Calculated properties

1. gaseous Rh(SiH3)(CO)4⁻, doublet, anion of: tetracarbonyl(silyl)rhodium: ωB97X-D3(BJ) largest C–Rh–Si bond angle 177 deg